DFT results

CaYSe2 (P4/mmm); r2SCAN; ΘD (elastic) 340.3 K
Pt5IrGe2Si (#38); PBEsol; ΘD (elastic) 222.1 K